Within HISS, C on Si's site near the interface of nitrided SiO2 on 4H-SiC(11-20) (0.9 Å into the 4H-SiC from interface 2, at a site bonded to 1 C + 2 N + 1 O) (remark: one site in one model; the same calculation in HSE06 missed its lab check) is found to have a (+1/0) charge transition level above the VBM of 4H-SiC of 0.31 eV.